Simulation summary

With HSE, we obtain for LiSc(CO₃)₂ (R3̄) a magnetic moment per atom of 0.0 μB/atom.